Calculated properties

In2 N6 Sc1 Y3 (space group Pmmm, orthorhombic); r²SCAN; hole effective mass m_h* harmonically averaged over directions: 0.371 m_e; G_H: 113.8 GPa; Hill-averaged Young's modulus: 281.3 GPa; enthalpy of mixing ΔH_mix from the Pmmm end members YScN2 and YInN2: 18.78 meV per atom; VRH Poisson's ratio: 0.235; longitudinal sound velocity v_l (polycrystalline): 7.164 km/s
La1 Na2 S4 Sb1 (space group P2/m, monoclinic); HSEsol; hole effective mass m_h* harmonically averaged over directions: 0.456 m_e; G_H: 27.06 GPa; Hill-averaged Young's modulus: 67.72 GPa; Γ-point frequency of the computational cell's topmost phonon branch: 275.1 cm⁻¹; VRH Poisson's ratio: 0.251; longitudinal sound velocity v_l (polycrystalline): 4.610 km/s
Cd1 Cl2 (space group R-3m, rhombohedral); LDA (remark: doubtful); hole effective mass m_h* harmonically averaged over directions: 1.245 m_e
Ga2 Po1 Te3 Zn1 (space group Cm, monoclinic); PBEsol (remark: doubtful: the gap is so narrow that the bands may be inverted); hole effective mass m_h* harmonically averaged over directions: 0.229 m_e
Bi1 Cl6 Cu1 Tl1 (space group C2, monoclinic); r2SCAN+rVV10; hole effective mass m_h* harmonically averaged over directions: 1.649 m_e; largest on-site spin moment: 0.578 Bohr magnetons
Al1 O3 V1 (space group P21/m, monoclinic); r²SCAN (remark: not the ground state; doubtful); hole effective mass m_h* harmonically averaged over directions: 2.899 m_e
K1 La1 O6 Sn1 Zr1 (space group I-4, tetragonal); r²SCAN (remark: doubtful); hole effective mass m_h* harmonically averaged over directions: 1.672 m_e
K1 P2 Rb3 Zn1 (space group R3m, rhombohedral); PBEsol (remark: doubtful); hole effective mass m_h* harmonically averaged over directions: 2.191 m_e
Mg4As7P (space group P1); TASK (remark: doubtful); hole effective mass m_h* harmonically averaged over directions: 1.082 m_e
Al2 As5 Ga4 P1 (space group R3, rhombohedral); PBEsol; hole effective mass m_h* harmonically averaged over directions: 0.179 m_e
Ac1 As1 O1 Zn1 (space group P4/nmm, tetragonal); PBEsol (remark: doubtful: the gap is so narrow that the bands may be inverted); hole effective mass m_h* harmonically averaged over directions: 0.288 m_e
Ca1 La2 O6 Zr1 (space group R-3, rhombohedral); r2SCAN+D3(BJ)-ATM; hole effective mass m_h* harmonically averaged over directions: 1.925 m_e
SnGeSSe3 (space group Cm); r2SCAN+D3(BJ); hole effective mass m_h* harmonically averaged over directions: 0.379 m_e
Br3 Rh1 (space group C2/m, monoclinic); rVV10; hole effective mass m_h* harmonically averaged over directions: 1.707 m_e
Tl2SeBr6 (space group I4/m); GAM (remark: doubtful); hole effective mass m_h* harmonically averaged over directions: 1.706 m_e
GaAl4P2Sb2As (space group C2); r²SCAN; hole effective mass m_h* harmonically averaged over directions: 0.263 m_e; enthalpy of mixing ΔH_mix from the Imm2 end members GaAl4P2As3 and GaAl4P2Sb3: 13.61 meV per atom
ordered HfS0.2Se1.8 (space group Cm, monoclinic), atomically thin sheet, 2 layers; rev-vdW-DF2; hole effective mass m_h* harmonically averaged over directions: 0.184 m_e
Br5 Cs2 Hf1 I1 (space group I4mm, tetragonal); HSE06; hole effective mass m_h* harmonically averaged over directions: 1.040 m_e
In1 Sc1 Te3 (space group Cmc21, orthorhombic), atomically thin sheet, 2 layers; r2SCAN+rVV10; hole effective mass m_h* harmonically averaged over directions: 0.238 m_e
Zn2Cd3STe4 (space group P1); r²SCAN; hole effective mass m_h* harmonically averaged over directions: 0.242 m_e
Au1 Ba1 Sc1 Te3 (space group Cmcm, orthorhombic); r²SCAN; hole effective mass m_h* harmonically averaged over directions: 0.270 m_e
B1 Ga1 Na2 O4 (space group I-4, tetragonal); HSE03; hole effective mass m_h* harmonically averaged over directions: 2.513 m_e
ordered W0.4Mo0.6S1.8Se0.2 (space group Cm, monoclinic); r2SCAN+D3(BJ); hole effective mass m_h* harmonically averaged over directions: 0.713 m_e
ordered GaAlSTe0.5Se1.5 (space group P1, triclinic); PBEsol; hole effective mass m_h* harmonically averaged over directions: 0.440 m_e; G_H: 20.16 GPa; Hill-averaged Young's modulus: 49.75 GPa; Γ-point frequency of the computational cell's topmost phonon branch: 466.4 cm⁻¹; enthalpy of mixing ΔH_mix from the Cc end members GaAlSSe2 and GaAlSTe2: 2.410 meV per atom; VRH Poisson's ratio: 0.234